{"formula": "Ti₃RhCo₂ intermetallic", "sg": "P4/mmm, #123", "xc": "r2SCAN", "remark": "doubtful", "bulk elastic modulus [GPa]": 177}
{"formula": "ScAs₃Se₆", "sg": "R3m, #160", "xc": "PET-OMat-S+D3(BJ) (machine-learned potential)", "bulk elastic modulus [GPa]": 36}
{"formula": "scandium indium nitride (Sc₂InN₃)", "sg": "P3̄m1, #164", "case": "-3.6% equibiaxial strain in (0001)", "xc": "PBEsol on HSE06 bands + spin-orbit coupling", "directionally averaged electron mobility at 300 K [cm2/V·s]": 288.3, "directionally averaged electron mobility in the plane of the applied strain at T = 300 K [cm2/V·s]": 309.9, "μe,⊥(300 K) along the strain-plane normal [cm2/V·s]": 245.3, "Tr(μh)/3 at T = 300 K [cm2/V·s]": 309.7, "average hole mobility in the strained plane at 300 K [cm2/V·s]": 389.1, "hole mobility perpendicular to the strained plane at 300 K [cm2/V·s]": 150.9}
{"formula": "NaAgMgSiTe₄", "sg": "I4̄, #82", "xc": "PET-OMat-S (machine-learned potential)", "bulk elastic modulus [GPa]": 29}
{"formula": "ScInN2", "sg": "Amm2", "xc": "HSE06", "mean atomic volume [Å³/atom]": 11.9}
{"formula": "zinc lead tin telluride (ZnPb₂Sn₂Te₅)", "sg": "Imm2, #44", "xc": "PBEsol", "remark": "without LO-TO splitting", "maximum zone-center phonon frequency (no LO-TO splitting) [1/cm]": 129}
{"formula": "MgY₃Ga₂ intermetallic", "sg": "P4/mmm, #123", "xc": "HSE06", "DOS near EF (about ±0.4 eV) [states/eV per atom]": 0.485}
{"formula": "TaNb₂V₃Mn₆ intermetallic", "sg": "Cmmm, #65", "xc": "MACE-MPA-0 (machine-learned potential)", "mean atomic volume [Å³/atom]": 13.2}
{"formula": "ordered Sn₀.₁Ge₀.₃Si₀.₆", "sg": "Imm2, #44", "case": "+1.5% equibiaxial strain in (100)", "xc": "BEEF-vdW", "remark": "doubtful: the gap is so narrow that the bands may be crossed or inverted", "theoretical electronic band gap [eV]": 0.14}
{"formula": "ordered Mg₀.₅Cd₀.₅O", "sg": "Pmmn, #59", "case": "cell parameters taken from MgZnO₂", "xc": "MS-B86bl", "theoretical minimum direct energy gap [eV]": 2.835}
{"formula": "barium zinc gallium silicide (BaZn₂GaSi)", "sg": "I4mm, #107", "xc": "PBEsol", "lowest ω_opt(Γ) (< 0 if imaginary) [1/cm]": 76.28}
{"formula": "ordered Mg₀.₇₅Cd₀.₂₅O", "sg": "Pmmm, #47", "case": "uniaxial strain ∥ [100]: +0.75%", "xc": "LDA", "theoretical electronic band gap [eV]": 1.80}
{"formula": "TiIrP", "sg": "F-43m", "xc": "PET-OMAD-S (machine-learned potential)", "remark": "without LO-TO splitting", "maximum zone-center phonon frequency (no LO-TO splitting) [1/cm]": 289}
{"formula": "hcp Ca", "xc": "WC", "DOS near EF (about ±0.4 eV) [states/eV per atom]": 1.472}
{"formula": "Li2ZnBr2Cl2", "sg": "Cmm2", "xc": "r2SCAN", "static εr": 4.9}
{"formula": "MgCN₂", "sg": "R3̄m, #166", "xc": "r2SCAN", "remark": "without LO-TO splitting", "maximum zone-center phonon frequency (no LO-TO splitting) [1/cm]": 2176}